Computed values

Q: What does DFT (r2SCAN) give for the 9 O atoms (those within 4 Å of the defect) at an O vacancy (charge 0; the missing O was bonded to 1 In and 2 Zn; nearest metals In at 2.0 Å, Zn at 2.2 Å, Zn at 2.6 Å, Ga at 3.1 Å and Ga at 3.3 Å) in InGaZnO₄ (amorphous, low density, 4.75 g/cm³) (remark: not checked against measurements; a learned potential made the glass; includes a lasting rearrangement of the glass)?
A: The mean O 1s ΔBE (initial state, same atoms, defective minus defect-free) is 0.03 eV.